AlZnNa (Pnma) was studied in DFT-PBEsol, where its magnetization M equals 0.00 μB per atom.

Within r²SCAN+rVV10, Li2HgBi (F-43m) is found to have a signed spin polarisation of the current (majority +, minority −) of 0.00 %, a r.m.s. velocity on the Fermi surface of 5.54 10⁵ m/s, a minimum plasma frequency over all directions of 4.66 eV, a resistivity scaling figure of merit ρ_0 × λ of 13.2 10⁻¹⁶ Ω m², a resistivity times electron mean free path along the axis where the product is smallest of 13.2 10⁻¹⁶ Ω m² and a ρλ along the worst axis of 13.2 10⁻¹⁶ Ω m².